First-principles data

[PBE+D3(BJ)] Sn2Ge2H, sheet: N(E) within ~0.2 eV of E_F = 0.021 states/eV per atom
[PBE+rVV10L] titanium monosilicide (space group Cmmm): N(E) within ~0.2 eV of E_F = 0.567 states/eV per atom
[WC] titanium aluminide(10-10) slab (space group P-3m1), 5.1 Å thick: N(E) within ~0.2 eV of E_F = 1.266 states/eV per atom
[PBE] nickel monoaluminide, (11-20) film, parent-cubic {110} orientation, thickness of about 8 Å, with replacement of the outermost aluminum by indium: N(E) within ~0.2 eV of E_F = 0.714 states/eV per atom
[r2SCAN+D3(BJ)] VNbO4(010) slab (space group P21/c), 7.1 Å thick: N(E) within ~0.2 eV of E_F = 0.284 states/eV per atom, spin polarization ratio near the Fermi energy = 93.76 %, maximum atom-resolved spin moment = 1.538 μ_B
[PBE+D4] AuCd, (11-20) film, approximately 8 Å thick, with Li on the outermost Cd sites (remark: doubtful): N(E) within ~0.2 eV of E_F = 0.352 states/eV per atom
[PBE] Ta2NbGe6(001) slab (space group C222), 13.6 Å thick: N(E) within ~0.2 eV of E_F = 0.640 states/eV per atom
[PW91] frohbergite (iron ditelluride), (010) surface plane, 12.3 Å thick (remark: doubtful): N(E) within ~0.2 eV of E_F = 0.653 states/eV per atom
[PBEsol] palladium monosilicide(001) slab (space group P213), 9.8 Å thick: N(E) within ~0.2 eV of E_F = 0.379 states/eV per atom
[PBEsol] rutile vanadium dioxide: N(E) within ~0.2 eV of E_F = 0.499 states/eV per atom, spin polarization ratio near the Fermi energy = 86.74 %, maximum atom-resolved spin moment = 1.001 μ_B
[PBEsol] tungsten digermanide(110) slab (space group I4/mmm), 9.4 Å thick: N(E) within ~0.2 eV of E_F = 0.638 states/eV per atom
[LDA] CaAg (space group Cmcm): N(E) within ~0.2 eV of E_F = 0.579 states/eV per atom, mean magnitude of the group velocity on the Fermi surface = 5.413 10⁵ m/s
[PBEsol] Cu2Al3, (0001) film, approximately 10 Å thick, with Ir on the outermost Al sites (remark: doubtful): N(E) within ~0.2 eV of E_F = 0.578 states/eV per atom
[r2SCAN] CoCu2 (space group C2/m), (110) surface, 9.4 Å film: N(E) within ~0.2 eV of E_F = 0.544 states/eV per atom, spin polarization ratio near the Fermi energy = -41.68 %, maximum atom-resolved spin moment = 2.044 μ_B
[PBE] TiPdAlAs(100) slab (space group Pmn21), 5.4 Å thick (remark: doubtful): N(E) within ~0.2 eV of E_F = 0.380 states/eV per atom
[LDA] TiB (space group Pnma), (001) surface, 9.1 Å film: N(E) within ~0.2 eV of E_F = 0.760 states/eV per atom
[LDA] LiMg2 (space group R32): N(E) within ~0.2 eV of E_F = 0.446 states/eV per atom
[r2SCAN] hcp lead(10-10) slab, 17.9 Å thick (remark: doubtful: this method may have relaxed the cell to another structure than the given one): N(E) within ~0.2 eV of E_F = 0.473 states/eV per atom
[optB86b-vdW] TaW2 (space group Fmmm): N(E) within ~0.2 eV of E_F = 0.453 states/eV per atom, mean magnitude of the group velocity on the Fermi surface = 7.525 10⁵ m/s
[PBEsol] Cs2NF(100) slab (space group Imm2), 3.7 Å thick (remark: doubtful): N(E) within ~0.2 eV of E_F = 0.362 states/eV per atom
[PBEsol] RuNi2Si6 (space group I4/mmm): N(E) within ~0.2 eV of E_F = 0.304 states/eV per atom
[PBE] Sn (space group P63/mmc), (0001) surface, 15.3 Å film, hydrogen-capped (remark: doubtful): N(E) within ~0.2 eV of E_F = 0.025 states/eV per atom
[PBEsol] ScZrGa2Ge2 (space group Amm2): N(E) within ~0.2 eV of E_F = 0.377 states/eV per atom
[RPBE] TeS3 (space group Im-3m): N(E) within ~0.2 eV of E_F = 0.611 states/eV per atom